Task: estimate the N12 result for Nb at the Ta position (Nb_Ta) (site 3 of 5) in rhombohedral tantalum titanium carbide (Ta5Ti3C8) [R3m] (6.67% Nb-doped).
Answer: mean density of states in a window of roughly ±0.4 eV centred on EF 0.300 states/eV per atom

Task: estimate the TM result for a neutral N interstitial in Ag4Cu3 [R-3m] (28-atom cell).
Answer: mean density of states in a window of roughly ±0.4 eV centred on EF 0.307 states/eV per atom

Task: estimate the OFR2 result for a neutral Al vacancy (V_Al) (9-fold site) in trigonal intermetallic Sc3NiAl5 [P31m] (supercell of 27 atoms).
Answer: mean density of states in a window of roughly ±0.4 eV centred on EF 0.449 states/eV per atom

Q: What does MS0 give for orthorhombic intermetallic SrMgIn3 [F222]?
A: The mean density of states in a window of roughly ±0.4 eV centred on EF is 0.279 states/eV per atom.

Q: What does PBEsol give for cubic intermetallic TbCu4In [F-43m]?
A: The mean density of states in a window of roughly ±0.4 eV centred on EF is 1.130 states/eV per atom, the spin polarisation of the electronic states near the Fermi level is -85.03 % and the maximum spin magnetic moment on a single atom is 5.876 Bohr magnetons.

Task: estimate the HSE06 result for Hf at the La position (Hf_La) in tetragonal ordered Mg0.5Zn0.5La [P4/mmm] (substitution level 1/16).
Answer: mean density of states in a window of roughly ±0.4 eV centred on EF 0.756 states/eV per atom

Task: estimate the PBEsol result for As at the P position (As_P) (site 1 of 2) in monoclinic yttrium hafnium phosphide (Y5HfP6) [C2/m] (substitution level 1/18).
Answer: mean density of states in a window of roughly ±0.4 eV centred on EF 0.193 states/eV per atom

Task: estimate the LDA result for tetragonal intermetallic MoPd12Sn3 [P4/mmm].
Answer: mean density of states in a window of roughly ±0.4 eV centred on EF 0.544 states/eV per atom, spin polarisation of the electronic states near the Fermi level 8.68 % and maximum spin magnetic moment on a single atom 0.528 Bohr magnetons

Q: What does r²SCAN give for a neutral Ca vacancy (V_Ca) in tetragonal calcium scandium rhodium phosphide (Ca2ScRh7P3) [I-4m2] (supercell of 26 atoms)?
A: The mean density of states in a window of roughly ±0.4 eV centred on EF is 0.620 states/eV per atom.

Q: What does HSE06 give for Zn at the Al position (Zn_Al) (next to 4 Co and 4 Ti) in tetragonal intermetallic TiTaCo2Al4 [P4mm] (12.5% Zn-doped)?
A: The mean density of states in a window of roughly ±0.4 eV centred on EF is 0.421 states/eV per atom.

Task: estimate the r²SCAN result for Nb at the Ti position (Nb_Ti) in cubic intermetallic Ti2CrCo [Fm-3m] (substitution level 1/16) (remark: doubtful).
Answer: mean density of states in a window of roughly ±0.4 eV centred on EF 0.881 states/eV per atom, spin polarisation of the electronic states near the Fermi level -21.73 %, total magnetization of the cell 13.61 Bohr magnetons and maximum spin magnetic moment on a single atom 2.677 Bohr magnetons

Task: estimate the r2SCAN+SOC result for Cd substituting for Sb in Nb5Ge2Sb [Fmmm] (1 in 4).
Answer: mean density of states in a window of roughly ±0.4 eV centred on EF 0.463 states/eV per atom